First-principles data

- Zn2CdO3 (Cm, no. 8), [100] axis strained uniaxially by +3%: CHGNet 0.3.0 (machine-learned potential) mean atomic volume 13.9 Å3/atom
- CoPdGe2 (Pmn21), +1.5% uniaxial strain along [100]: DFT (PBEsol) mean atomic volume 14.3 Å3/atom
- Ni3CoSi8 (Cmmm, no. 65), biaxial ε_∥ = +2%, (001) plane: MACE-MPA-0 (machine-learned potential) mean atomic volume 13.5 Å3/atom
- lithium orthothiophosphate (I-42m, no. 121), biaxial ε_∥ = -0.75%, (110) plane: DFT (PBE) mean atomic volume 19.7 Å3/atom
- Fe4ScLa (F-43m, no. 216), [001] axis strained uniaxially by +2%: PET-OMat-S (machine-learned potential) mean atomic volume 16.1 Å3/atom
- Ge3SSeTe (P3m1, no. 156): MACE-MPA-0 (machine-learned potential) mean atomic volume 24.2 Å3/atom
- Na4BaN2 (I41/amd), at 6 GPa: PW91 mean atomic volume 19.5 Å3/atom
- hafnium(IV) selenide (Pa-3, no. 205): PET-OMAD-S+D3(BJ) (machine-learned potential) mean atomic volume 22.5 Å3/atom